Computed values

compound  symmetry  method  remark  highest-frequency Γ mode without LO–TO splitting [cm^-1]
C4 Si3 Sn1  R3m  DFT-PBE  without LO-TO splitting  889
Pb6 S5 Se1  C2/m  PET-OMat-S (machine-learned potential)  without LO-TO splitting  197
RuNiSi2  P4/mmm  PET-OMat-S (machine-learned potential)  without LO-TO splitting  434
CdZn3O4  Cm  MACE-MPA-0 (machine-learned potential)  without LO-TO splitting  507
Bi1 Br6 Sb1  R3  PET-OMAD-S+D3(BJ) (machine-learned potential)  without LO-TO splitting  184
Al1 N3 Sc2  Cmc2_1  PET-OMat-S (machine-learned potential)  without LO-TO splitting  693
Cs2 F1 H1  R-3m  DFT-PBE  without LO-TO splitting  592
Al2CS  R3m  DFT-PBEsol  without LO-TO splitting  731
NaLiSe  F-43m  DFT-PBE  without LO-TO splitting  235
Mg2 N4 Si1 Sn1  I-4  PET-OMAD-S (machine-learned potential)  without LO-TO splitting  757
B2 Nb1 Ta1  Amm2  SevenNet-l3i5 (machine-learned potential)  without LO-TO splitting  547
Ni1 Pt1 Si1  F-43m  SevenNet-l3i5 (machine-learned potential)  without LO-TO splitting  270
In2AlP2Sb  Imm2  DFT-PBEsol  without LO-TO splitting  368
H2 K1 Rb1  R-3m  DFT-PBE  without LO-TO splitting  734
Bi2 Sb4 Se3 Te6  C2/m  PET-OMat-S+D3(BJ) (machine-learned potential)  without LO-TO splitting  171
Mo1 N2 Nb1  P-6m2  DFT-PBE  without LO-TO splitting  613